Computed values

Formula  Symmetry  Case  Functional  Result
FeCoNi2B2  Fmm2  (110) surface, 5.4 Å film  DFT-PBEsol  density of states within about 0.2 eV of the Fermi energy 0.947 states/eV per atom; spin polarisation in the vicinity of the Fermi level -44.92 %; max. atomic spin moment ms 2.501 μ_B
Ag3IBr2  P-3m1  neutral Ag vacancy (next to 6 Br), 24-atom cell, from the pure elements  MACE-MPA-0 (machine-learned potential)  formation energy E_f -0.02 eV